Computed values

* gaseous CoCl(tmeda), name: chloro(tetramethylethylenediamine)cobalt: binary-encounter-Bethe (BEB) theory on G0W0 levels//ωB97X-D3(BJ) (remark: not checked against measurements) total electron-impact ionization cross section at 8 eV 0.545 Å², total electron-impact ionization cross section at 10 eV 1.43 Å², total electron-impact ionization cross section at 12 eV 2.98 Å², total electron-impact ionization cross section at 15 eV 5.73 Å², total electron-impact ionization cross section at 20 eV 11.8 Å², total electron-impact ionization cross section at 30 eV 21.1 Å²
* gaseous FeH(CO)2, name: dicarbonylhydridoiron: binary-encounter-Bethe (BEB) theory on G0W0 levels//ωB97X-D3(BJ) (remark: not checked against measurements; a ground state's spin is unsure) total electron-impact ionization cross section at 8 eV 0.0219 Å², total electron-impact ionization cross section at 10 eV 0.328 Å², total electron-impact ionization cross section at 12 eV 0.858 Å², total electron-impact ionization cross section at 15 eV 1.65 Å², total electron-impact ionization cross section at 20 eV 3.32 Å², total electron-impact ionization cross section at 30 eV 6.33 Å²
* gaseous Cr(C6H6)(CO)3, name: (benzene)tricarbonylchromium: binary-encounter-Bethe (BEB) theory on Hartree-Fock orbitals with an ωB97M-V threshold (remark: not checked against measurements; its ionization threshold is unsure) total electron-impact ionization cross section at 8 eV 0.248 Å², total electron-impact ionization cross section at 10 eV 0.855 Å², total electron-impact ionization cross section at 12 eV 1.63 Å², total electron-impact ionization cross section at 15 eV 3.11 Å², total electron-impact ionization cross section at 20 eV 6.89 Å², total electron-impact ionization cross section at 30 eV 14.1 Å²
* gaseous TiCl(OMe), name: chloro(methoxo)titanium: binary-encounter-Bethe (BEB) theory on G0W0 levels//ωB97X-D3(BJ) (remark: not checked against measurements) total electron-impact ionization cross section at 8 eV 0.0487 Å², total electron-impact ionization cross section at 10 eV 0.276 Å², total electron-impact ionization cross section at 12 eV 0.794 Å², total electron-impact ionization cross section at 15 eV 2.46 Å², total electron-impact ionization cross section at 20 eV 5.19 Å², total electron-impact ionization cross section at 30 eV 8.86 Å²
* gaseous Si(GeH3)(NMe2)3, name: tris(dimethylamino)(germyl)silane: binary-encounter-Bethe (BEB) theory on Hartree-Fock orbitals with an ωB97M-V threshold (remark: not checked against measurements) total electron-impact ionization cross section at 8 eV 0.0380 Å², total electron-impact ionization cross section at 10 eV 0.531 Å², total electron-impact ionization cross section at 12 eV 1.54 Å², total electron-impact ionization cross section at 15 eV 4.19 Å², total electron-impact ionization cross section at 20 eV 10.6 Å², total electron-impact ionization cross section at 30 eV 20.4 Å²
* gaseous MgCp, name: (cyclopentadienyl)magnesium: binary-encounter-Bethe (BEB) theory on G0W0 levels//ωB97X-D3(BJ) (remark: not checked against measurements) total electron-impact ionization cross section at 8 eV 0.377 Å², total electron-impact ionization cross section at 10 eV 1.50 Å², total electron-impact ionization cross section at 12 eV 2.76 Å², total electron-impact ionization cross section at 15 eV 4.73 Å², total electron-impact ionization cross section at 20 eV 7.97 Å², total electron-impact ionization cross section at 30 eV 12.2 Å²
* gaseous MoCp(CO)2(NO), name: dicarbonyl(cyclopentadienyl)(nitrosyl)molybdenum: binary-encounter-Bethe (BEB) theory on Hartree-Fock orbitals with an ωB97M-V threshold (remark: not checked against measurements; its ionization threshold is unsure) total electron-impact ionization cross section at 8 eV 0.0499 Å², total electron-impact ionization cross section at 10 eV 0.763 Å², total electron-impact ionization cross section at 12 eV 2.04 Å²
* gaseous Al(allyl)2, name: bis(allyl)aluminium: binary-encounter-Bethe (BEB) theory on G0W0 levels//ωB97X-D3(BJ) (remark: not checked against measurements) total electron-impact ionization cross section at 8 eV 0.234 Å², total electron-impact ionization cross section at 10 eV 1.07 Å², total electron-impact ionization cross section at 12 eV 2.27 Å², total electron-impact ionization cross section at 15 eV 4.66 Å², total electron-impact ionization cross section at 20 eV 9.19 Å², total electron-impact ionization cross section at 30 eV 15.4 Å²
* gaseous Rh(C2H4), name: (ethylene)rhodium: binary-encounter-Bethe (BEB) theory on Hartree-Fock orbitals with an ωB97M-V threshold (remark: not checked against measurements) total electron-impact ionization cross section at 8 eV 0.0657 Å², total electron-impact ionization cross section at 10 eV 0.675 Å²
* gaseous AlMe(OH), name: hydroxo(methyl)aluminium: binary-encounter-Bethe (BEB) theory on G0W0 levels//ωB97X-D3(BJ) (remark: not checked against measurements) total electron-impact ionization cross section at 8 eV 0.0463 Å², total electron-impact ionization cross section at 10 eV 0.386 Å², total electron-impact ionization cross section at 12 eV 0.741 Å², total electron-impact ionization cross section at 15 eV 1.80 Å², total electron-impact ionization cross section at 20 eV 3.80 Å², total electron-impact ionization cross section at 30 eV 6.40 Å²
* gaseous Ir(allyl), name: (allyl)iridium: binary-encounter-Bethe (BEB) theory on G0W0 levels//ωB97X-D3(BJ) (remark: not checked against measurements) total electron-impact ionization cross section at 8 eV 0.502 Å², total electron-impact ionization cross section at 10 eV 1.95 Å², total electron-impact ionization cross section at 12 eV 3.62 Å², total electron-impact ionization cross section at 15 eV 6.11 Å², total electron-impact ionization cross section at 20 eV 9.87 Å², total electron-impact ionization cross section at 30 eV 14.6 Å²
* gaseous CoCp(CO)(NMe3), name: carbonyl(cyclopentadienyl)(trimethylamine)cobalt: binary-encounter-Bethe (BEB) theory on Hartree-Fock orbitals with an ωB97M-V threshold (remark: not checked against measurements; a ground state's spin is unsure) total electron-impact ionization cross section at 8 eV 0.416 Å², total electron-impact ionization cross section at 10 eV 1.31 Å², total electron-impact ionization cross section at 12 eV 2.29 Å², total electron-impact ionization cross section at 15 eV 3.92 Å², total electron-impact ionization cross section at 20 eV 8.43 Å², total electron-impact ionization cross section at 30 eV 16.2 Å²
* gaseous MoCp2(OH)2, name: bis(cyclopentadienyl)dihydroxomolybdenum: binary-encounter-Bethe (BEB) theory on G0W0 levels//ωB97X-D3(BJ) (remark: not checked against measurements) total electron-impact ionization cross section at 8 eV 0.402 Å², total electron-impact ionization cross section at 10 eV 1.58 Å², total electron-impact ionization cross section at 12 eV 3.57 Å², total electron-impact ionization cross section at 15 eV 7.45 Å², total electron-impact ionization cross section at 20 eV 14.8 Å², total electron-impact ionization cross section at 30 eV 25.2 Å²
* gaseous ZrI2, name: zirconium diiodide: binary-encounter-Bethe (BEB) theory on G0W0 levels//ωB97X-D3(BJ) (remark: not checked against measurements) total electron-impact ionization cross section at 8 eV 0.0759 Å², total electron-impact ionization cross section at 10 eV 0.612 Å², total electron-impact ionization cross section at 12 eV 2.95 Å², total electron-impact ionization cross section at 15 eV 6.56 Å², total electron-impact ionization cross section at 20 eV 10.7 Å², total electron-impact ionization cross section at 30 eV 15.1 Å²
* gaseous TeMe(NHtBu), name: (tert-butylamido)(methyl)tellurium: binary-encounter-Bethe (BEB) theory on G0W0 levels//ωB97X-D3(BJ) (remark: not checked against measurements) total electron-impact ionization cross section at 8 eV 0.120 Å², total electron-impact ionization cross section at 10 eV 1.09 Å², total electron-impact ionization cross section at 12 eV 2.24 Å², total electron-impact ionization cross section at 15 eV 4.89 Å², total electron-impact ionization cross section at 20 eV 10.2 Å², total electron-impact ionization cross section at 30 eV 17.5 Å²
* gaseous Sb(NEtMe)2(OH), name: bis(ethylmethylamido)(hydroxo)antimony: binary-encounter-Bethe (BEB) theory on Hartree-Fock orbitals with an ωB97M-V threshold (remark: not checked against measurements) total electron-impact ionization cross section at 8 eV 0.0360 Å², total electron-impact ionization cross section at 10 eV 0.533 Å², total electron-impact ionization cross section at 12 eV 1.32 Å², total electron-impact ionization cross section at 15 eV 3.32 Å², total electron-impact ionization cross section at 20 eV 8.68 Å², total electron-impact ionization cross section at 30 eV 17.0 Å²